Calculated properties

Formula	Symmetry	Case	Theory	Result
GaAlB2Sb4	Pmm2	+2% biaxial strain in the (001) plane	optPBE-vdW	lowest ω_opt(Γ) (< 0 if imaginary) 63.38 cm-1
TlNbOBr4	C2	at p = 3 GPa	rVV10	lowest ω_opt(Γ) (< 0 if imaginary) 35.46 cm-1
CsCl-type TiRu	-	strained +2.25% in shear between [001] and [110]	DFT-LDA	lowest ω_opt(Γ) (< 0 if imaginary) 228.8 cm-1
FeGa2Si	P63/mmc	-	r2SCAN meta-GGA	lowest ω_opt(Γ) (< 0 if imaginary) 96.64 cm-1
TaSbO5	P4/n	-	r2SCAN meta-GGA	lowest ω_opt(Γ) (< 0 if imaginary) 63.91 cm-1; relative permittivity εr (electronic contribution, averaged over directions) 4.341; orientationally averaged refractive index in the long-wavelength limit 2.083
In3Ga2P3As2	Imm2	-	HSE06 hybrid DFT	lowest ω_opt(Γ) (< 0 if imaginary) 53.36 cm-1
HgMoO4	C2/c	+2.4% uniaxial strain along [100], other dimensions held	DFT (PBEsol)	lowest ω_opt(Γ) (< 0 if imaginary) 58.43 cm-1; relative permittivity εr (electronic contribution, averaged over directions) 5.540; orientationally averaged refractive index in the long-wavelength limit 2.354
MgYPdCu	F-43m	-	SevenNet-l3i5 (machine-learned potential)	lowest ω_opt(Γ) (< 0 if imaginary) 73.97 cm-1
InGa4Sb5	R3m	at 4.5 GPa	r2SCAN meta-GGA	lowest ω_opt(Γ) (< 0 if imaginary) 26.95 cm-1
Sc2HfO5	Cmcm	-	DFT (PBEsol)	lowest ω_opt(Γ) (< 0 if imaginary) 88.10 cm-1; relative permittivity εr (electronic contribution, averaged over directions) 4.195; lattice thermal conductivity at 300 K, averaged over x, y and z 10.87 W/(m·K); average lattice thermal conductivity of the isotopically pure crystal at 300 K 10.89 W/(m·K); orientationally averaged refractive index in the long-wavelength limit 2.048
In2SnS5	P1	on the lattice of In2SnSe5	PET-MAD-S 1.6 (machine-learned potential)	lowest ω_opt(Γ) (< 0 if imaginary) 41.51 cm-1
LaScP	I4/mmm	-	vdW-DF-cx	lowest ω_opt(Γ) (< 0 if imaginary) 91.61 cm-1
Ga2PbBr6	R3	-4.5% biaxial strain parallel to (0001)	r2SCAN+D3(BJ)	lowest ω_opt(Γ) (< 0 if imaginary) 16.49 cm-1
MgCuGa	P-62m	-	HSE06 hybrid DFT	lowest ω_opt(Γ) (< 0 if imaginary) 82.35 cm-1
TiPd2O6	P-31m	-	DFT (PBEsol)	lowest ω_opt(Γ) (< 0 if imaginary) 197.8 cm-1
cadmium metasilicate	R-3	-	DFT (PBEsol)	lowest ω_opt(Γ) (< 0 if imaginary) 119.1 cm-1; lattice thermal conductivity at 300 K, averaged over x, y and z 9.357 W/(m·K); basal-plane (⊥ c) lattice thermal conductivity at T = 300 K 10.21 W/(m·K); c-axis κ_lat at 300 K 7.659 W/(m·K); average lattice thermal conductivity of the isotopically pure crystal at 300 K 9.501 W/(m·K)